Formula, Symmetry, Case, Theory, Remark, ⁶⁷Zn isotropic hyperfine interaction A_iso [MHz], Zn-67 anisotropic HFCC A_dip (A∥ = A_iso + 2A_dip) [MHz]
monoclinic InGaZnO4, "P2/m, No. 10", "Mg dopant on a Zn site next to a Li dopant on a Zn site, Ga and Zn ordered in rows, charge +1, spin 1, about Cs symmetry, nucleus: Zn with 4 O at 1.96 to 2.04 Å, 2.04 Å from the atom with the most spin, mean of 2 alike", HSE06 hybrid DFT, the isotropic part lacks core polarization, -6.63, -0.35
B4 ZnO, -, "Pd dopant on a Zn site, charge -1, spin 1/2, about Cs symmetry, nucleus: Zn with 4 O at 1.95 to 1.98 Å, 2.96 Å from the atom with the most spin, mean of 2 alike", HSE06 hybrid DFT, the isotropic part lacks core polarization, -6.07, -0.59
α-Al2O3, R-3c, "Y on Al's site next to Zn on Al's site, charge +1, spin 1, about C1 symmetry, nucleus: Zn with 4 O at 1.87 to 2.05 Å, part of the defect, 2.51 Å from the atom with the most spin", r2SCAN on HSE06 geometries, the isotropic part lacks core polarization, -12.4, -1.64